Calculated properties

NaO (P6₃/mmc), (112̄0) face, film 7.4 angstroms in thickness; TASK; ionization potential (IP): 2.5 eV
NbW₄S₁₀ (Cm), ultrathin sheet, N = 2 layers; rVV10; theoretical band gap: 0.0 eV
NiAg₂Cu₄ (I4mm), (100) face, film 6.9 angstroms in thickness; HSE06; near-Fermi-level density of states (DOS, window half-width ≈ 0.2 eV): 0.249 states/eV per atom
tetragonal Pb₃O₄; HSE06; theoretical width of the largest electronic gap close to EF: 2.171 eV; theoretical gap between the highest occupied and lowest unoccupied levels: 2.171 eV; vs observed: band gap = 2.14 eV (red lead)
Sc3AuO (I4/mcm), neutral O vacancy, 30-atom cell, from the pure elements; OFR2 (remark: doubtful: it includes the strain energy of another functional's geometry); formation enthalpy: 6.7 eV
CuZn₃InS₅ (P1), chlorine on the sulfur site (Cl_{S}) (site 2 of 10), dopant: Cl, 5%; SCAN0; theoretical gap between the highest occupied and lowest unoccupied levels: 1.638 eV; cell spin magnetic moment: 1 Bohr magnetons; largest local magnetic moment (spin contribution): 0.280 Bohr magnetons
MgHfO3 (R-3), (10-11) surface, 13.1 Å film; r2SCAN+D3(BJ); ionization potential (IP): 6.5 eV
Hf2Ta3 (C2/m); PBEsol (remark: without LO-TO splitting); highest phonon wavenumber at q = 0 (without LO–TO splitting): 141 1/cm
PdCr₂Te₄ (I4₁/amd), nickel on the chromium site (Ni_{Cr}), on 1 of 8 sublattice sites; PBEsol; a-axis length: 7.808 Å; length of lattice vector c: 11.04 Å; mean distance between the dopant and its 6 nearest neighbours: 2.594 Å; ΔV/V (per-atom volumes): -1.197 %
Al7N2As5 (Cm), Te substituting for As (site 3 of 3), 1 in 10; r2SCAN; theoretical gap between the highest occupied and lowest unoccupied levels: 0.000 eV
Ag₃Cu (P6₃/mmc), (101̄0) face, film 9.7 angstroms in thickness; SG4; work function φ: 4.3 eV
Sc3Pd2PtSn3 (P-6); PET-OMAD-S (machine-learned potential); compression modulus: 115 GPa
BaScSi (P4/nmm), (100) face, film 9.5 angstroms in thickness; PBEsol; near-Fermi-level density of states (DOS, window half-width ≈ 0.2 eV): 1.228 states/eV per atom
CaPdAuAg (I4̄m2); r2SCAN; V/N: 19 A^3/atom
InGa₄PSb₄ (R3m), (112̄0) face, film 8.6 angstroms in thickness; HSE06; theoretical band gap: 1.2 eV
Ca2RhPdSn4 (Amm2), Cu substituting for Rh, 1 in 4; r2SCAN; substitution energy E_sub: 1.3 eV
MnRuNiGa (F4̄3m); r2SCAN; V/N: 13 A^3/atom
Sc3Hf3MnBi2 (P-62m), neutral Bi vacancy, 27-atom cell; r2SCAN; near-Fermi-level density of states (DOS, window half-width ≈ 0.4 eV): 0.773 states/eV per atom; spin polarisation in the vicinity of the Fermi level: 20.81 %; cell spin magnetic moment: 7.525 Bohr magnetons; largest local magnetic moment (spin contribution): 2.379 Bohr magnetons
Y₅Si₃ (P6₃/mcm); AM05; near-Fermi-level density of states (DOS, window half-width ≈ 0.4 eV): 0.683 states/eV per atom
Zr₆RhSb₂ (P31m); r2SCAN+SOC; near-Fermi-level density of states (DOS, window half-width ≈ 0.4 eV): 0.744 states/eV per atom
Zr3Co2Au (P4/mmm); LDA; magnetic moment: 0.0 μB/atom
Cd₄ZnTe₅ (I4̄), (100) face, film 5.1 angstroms in thickness; LDA; EA: 3.9 eV
Tl4SiS4 (Cc), Cd substituting for Tl (site 1 of 4), 1 in 16; r2SCAN; substitution energy E_sub: 1.0 eV
Sr₂Zn₃O₅ (Immm), (010) face, film 6.3 angstroms in thickness; HSE06; ionization potential (IP): 5.2 eV